DFT results

Task: estimate the HSE06 hybrid DFT result for the (010) face of ordered In0.2Ga0.8As0.8Sb0.2 (Imm2, #44) (8.3 Å film).
Answer: electron affinity 3.71 eV

Q: What does r2SCAN meta-GGA give for the (100) face of orthorhombic perovskite FeNaF3 (8.5 Å film)?
A: The electron affinity is 2.79 eV.

Task: estimate the DFT (PBEsol) result for the (100) face of TiK2F5 (Immm, #71) (8.0 Å film).
Answer: electron affinity 1.57 eV

Q: What does vdW-DF3-opt2 give for the (110) face of HfCuTlS3 (Cmcm, #63) (10.6 Å film)?
A: The electron affinity is 3.95 eV.

Q: What does HLE16 give for the (11-20) surface of In2Al3P3Sb2 (R3m) (8.3 Å film)?
A: The electron affinity is 4.44 eV.

Task: estimate the DFT (PBEsol) result for the (001) face of Au2TlRbI4 (I222, #23) (4.3 Å film).
Answer: electron affinity 3.00 eV

Q: What does HSE06 hybrid DFT give for the (11-20) face of GaRaAs (P3m1, #156) (8.7 Å film)?
A: The electron affinity is 2.64 eV.

Task: estimate the HISS+SOC result for the (010) face of ordered CdS0.5Te0.5 (Pmc21, #26) (22.5 Å film).
Answer: electron affinity 4.18 eV

Q: What does PBEsol+D3 give for the (100) face of K2HOBr (P21/m, #11) (19.0 Å film)?
A: The electron affinity is 1.18 eV.

Q: What does DFT (PBEsol) give for the (100) face of ordered Cd0.5Zn0.5Se (Pmn21, #31) (6.2 Å film)?
A: The electron affinity is 3.90 eV.

Q: What does r2SCAN+rVV10 give for the (10-10) surface of K2Pb2Ge2O7 (P-3) (15.0 Å film)?
A: The electron affinity is 2.17 eV.

Task: estimate the r2SCAN meta-GGA result for the (010) face of alpha-PbO2-type MgF2 (5.6 Å film).
Answer: electron affinity 1.76 eV

Q: What does HISS give for the (010) face of CdCu2SiS3Se (Cm, #8) (15.5 Å film)?
A: The electron affinity is 3.90 eV.

Task: estimate the DFT (PBEsol) result for the (001) surface of Sr2OPo (P4/nmm) (9.5 Å film).
Answer: electron affinity 2.24 eV

Q: What does DFT (PBEsol) give for the (010) face of Pb4SrSe5 (Immm, #71) (9.2 Å film)?
A: The electron affinity is 3.48 eV.

Q: What does SG4 give for the (100) face of WLiRbO4 (I-4, #82) (5.8 Å film)?
A: The electron affinity is 1.17 eV.

Task: estimate the HSE06 hybrid DFT result for the (100) face of AlSiP3 (Pnma, #62) (5.9 Å film) (remark: doubtful: the cells may differ in a second way, such as a distortion that only some of them made, so their differences needn't come from the stated change).
Answer: electron affinity 3.85 eV

Q: What does r2SCAN+SOC give for the (11-20) face of BiInTe2 (R3m, #160) (6.6 Å film)?
A: The electron affinity is 4.23 eV.

Task: estimate the HLE17 result for a free-standing 2D crystal of YAsS4 (P-1, #2) (2 layers).
Answer: electron affinity 6.22 eV

Q: What does TPSS give for the (010) surface of SrCO3 (P21/m) (7.6 Å film)?
A: The electron affinity is 1.68 eV.

Task: estimate the r2SCAN meta-GGA result for the (11-20) face of CdBeSSe (P3m1, #156) (17.1 Å film).
Answer: electron affinity 3.46 eV

Q: What does DFT (PBEsol) give for the (001) face of alpha-VAgO3 (C2/c, #15) (7.9 Å film)?
A: The electron affinity is 5.19 eV.

Q: What does r2SCAN meta-GGA give for the (100) surface of GdMnO3 (Pnma) (11.1 Å film) (remark: not the ground state)?
A: The electron affinity is 4.17 eV.

Q: What does r2SCAN+rVV10 give for the (101) surface of BaBe2N2 (I4/mcm) (7.0 Å film)?
A: The electron affinity is 1.64 eV.